Compound, Method, Result
orthorhombic Zn₂SnO₄(001) [spinel (100)]/cubic SrS(100) interface, r2SCAN+rVV10, work of separation (WoS) 1.40 J/m2; minimum distance across the interface d_min 2.27 Å; interfacial dipole shift 0.582 eV
"cubic Fe₄N(100)/cubic Cu₃Au(100) interface, fit 2", r2SCAN+rVV10, work of separation (WoS) 4.72 J/m2; minimum distance across the interface d_min 2.53 Å; contact potential difference V_CPD -0.197 eV
Pm-3m Ca3SnO(110) on Fm-3m SrF2(110), r2SCAN+rVV10, work of separation (WoS) 1.04 J/m2; minimum distance across the interface d_min 2.23 Å; interfacial dipole shift 1.43 eV
tetragonal TlInSe₂(211)/defect chalcopyrite ZnIn₂Te₄(100) interface, r2SCAN+rVV10, work of separation (WoS) 0.227 J/m2; minimum distance across the interface d_min 2.97 Å; interfacial dipole shift 0.426 eV